Simulation summary

1. elementary step Mo(NH2)(OH)* → MoO(NH2)* + H* on β-Mo2N(001) (Mo/N termination): rev-vdW-DF2 (remark: this method puts whole depositions too far uphill; the program warned about an electronic state) reaction energy with each species adsorbed separately -0.79 eV
2. slab model of the orthorhombic Pca21 Hf0.5Zr0.5O2 (111) surface (free-standing, 2 cation layers), polar axis along c, alternating Hf and Zr planes, 4 H2O adsorbed on each surface and 1 H⁺ transferred from the positive to the negative surface per 45 Å² cell: r²SCAN+rVV10 (remark: the same calculation in HSE06 missed its lab check; some molecules are loosely bound and turn easily; sensitive to the arrangement of H; the k-mesh can miss a band edge) bulk-referenced ionization potential of the positively polarized surface 6.17 eV, ionisation potential from the bulk valence band maximum at the negatively polarised face 5.14 eV
3. rutile-phase TiO2 with 3 gallium substituted for titanium and 1 interstitial gallium for every 12 formula units, space group P1, lowest-energy configuration sampled, fully relaxed at zero pressure, a ≤ b in the parent rutile frame: PBEsol on r²SCAN+rVV10 geometries (remark: not checked against measurements; the rutile cell can't hold a distortion that may lower it) average Born effective charge of O along the a axis -2.59 e, mean Born charge of oxygen in the b direction -2.63 e, avg. O Born effective charge (BEC, cc component) -3.13 e
4. B2 AuCd: r²SCAN (remark: the lattice has imaginary phonons at 295 K in one or more functionals) lattice parameter a 3.352 Å [observed: a = 3.34 Å (CsCl type)]
5. gas-phase insertion pathway from NbF5 + SiCl2 to Nb(SiCl2F)F4: PW6B95-D3(BJ)//ωB97X-D3(BJ) (remark: the same calculation in ωB97M-V missed its lab check on transition metals' reaction enthalpies) ΔH of reaction at 298 K -118.0 kJ mol⁻¹
6. Be-doped rocksalt Al0.67Sc0.33N with 18.8% cation substitution and charge-compensating vacancies on 6.25% of the nitrogen sites, fully relaxed, single Al23Sc16Be9N45 SQS: GGA-PBEsol (remark: not checked against measurements) lattice parameter a 4.217 Å
7. a 3-atom Ir cluster on bare MgO(100), lowest heaped or upright form: r²SCAN+rVV10 d_min(Ir-Ir) in the cluster 2.35 Å, minimum distance to surface O atoms 2.08 Å, cluster charge by Bader (QTAIM) partitioning -0.50 e, cluster-projected net spin moment, Hirshfeld scheme 4.7 μ_B, cluster–support adhesion energy, E_adh (gas-phase cluster fixed in the adsorbed geometry as reference, positive for binding) 4.24 eV
8. an extra Co atom in amorphous Si3N4, charge +1, Fermi level at mid-gap, mean over cells' lowest sites: DD-PBE0 on r²SCAN geometries (remark: not checked against measurements; a learned potential made the glass; the guest binds to a flaw of the glass in some cells) solution energy with a gas-phase Co atom as reference -2.61 eV
9. HfO2(001) (monoclinic, clean surface), ordered monolayer of the sulfonic acid C4H10O3S (R-SO3H → RSO3* + H*, R = butyl, H* on a surface anion): rev-vdW-DF2 (remark: this kind of calculation missed its lab check; at one density or more, includes a rearrangement of the surface) surface coverage giving the lowest energy per molecule, out of 2.53 and 3.79 2.53 molecules/nm²
10. amorphous Ga-Zn-O with Ga:Zn = 2:1, Ga atom (bonded to 4 O; 2.26 Å from the defect) at an O vacancy (charge 0; the missing O was bonded to 3 Ga; nearest metals Ga at 1.4 Å, Ga at 1.6 Å, Ga at 2.3 Å, Ga at 3.4 Å and Zn at 3.4 Å): HSE06 on r²SCAN geometries (remark: such values missed their lab check; a learned potential made the glass) quadrupole interaction constant C_Q of the ⁷¹Ga nucleus 31.0 MHz
11. rutile TiO2 supercell (8 formula units) containing 1 oxygen vacancy and 2 Gd substituting for Ti, lowest-energy configuration found, relaxed to zero stress, space group C2, ideal rutile axes with a ≤ b, single domain at 0 K and constant strain: r²SCAN+rVV10 with PBEsol's Born charges and ε∞ (remark: this method missed its lab check; undoped rutile TiO2 comes out much too soft) mean static dielectric constant ε_0 37.5, static ε_r (E ∥ a) 30.1, zero-frequency dielectric constant for E ∥ b 30.1, static dielectric tensor component ε_cc 52.4
12. SiCl3I* → SiCl2I* + Cl* on the Si-terminated C54-TiSi2(111) surface: harmonic transition-state theory on r²SCAN+rVV10//rev-vdW-DF2 (remark: the same calculation in rev-vdW-DF2 missed its lab check on barriers) log₁₀ of the forward rate constant k_f (s⁻¹) at 200 °C 6.0, log₁₀ of the forward rate constant k_f (s⁻¹) at 300 °C 7.1, log₁₀ of the forward rate constant k_f (s⁻¹) at 400 °C 7.9, common logarithm of the rate constant of the back reaction in s⁻¹ per site, at 300 °C and unit coverages 0.2, log10 of the probability of reaction per surface impingement from the gas at 300 °C -5.9
13. bare CoSi2(111), ending in a Si-Co-Si trilayer, C atom (in C2H5; bonded to 2 H and C, and to Si of the surface; one of 2 alike) of reacted AlEt3 (split into C2H5Al (on Co and Si) and 2 × C2H5 (on Si)), coverage 0.91 per nm²: r²SCAN on r²SCAN+rVV10 geometries (remark: other products may be lower) ground-state Bader charge of C -0.66 e, atoms-in-molecules (AIM) charge on C with the core vacancy present and its charge counted -1.34 e, increase in the adsorbate's Bader electron population with the core hole (an overestimate of the charge transfer) 0.49
14. attack of HF2⁻ in water that cleaves the Si–N bond at the Si(NH2)-NH corner of a Si4(NH)6 cage (a model of silicon nitride with the other corners H-capped), plus 3 explicit H2O, etchant conc. 1 M, proceeding associatively: ωB97M-V/C-PCM//B3LYP-D4 (remark: this method missed its lab check; the change with temperature is unreliable; ωB97M-V's Si-N barriers are far below those from measured etch rates) log10 of the Eyring rate constant per bond (s⁻¹) at 80 °C and 1 M etchant 2.4
15. wurtzite Al0.67Sc0.33N with 8.33% Ca and 8.33% Hf on the cation sublattice, zero stress, one Al24Sc16Hf4Ca4N48 special quasirandom structure (SQS), single-domain: LDA (remark: the same calculation in r2SCAN+rVV10 missed its lab check; uncertain, as one strain is very soft; functionals disagree widely) piezoelectric strain constant d33 336.3 pm/V
16. N-Si2Ga dangling bond near the polar Al0.25Ga0.75N/Si3N4 interfaces, 1.1 Å into the amorphous Si3N4 from interface 1, the metal face, (0001), of Al0.25Ga0.75N against Si3N4: r²SCAN (remark: one site in one model; shallow levels aren't counted) equilibrium trap charge state with the Fermi level at E_v of Al0.25Ga0.75N 1 e, q (E_F at Al0.25Ga0.75N CBM) -1 e